Formula, System, Functional, Remark, Electron affinity [eV]
GaTe (gallium telluride), isolated sheet, PBEsol, doubtful, 3.85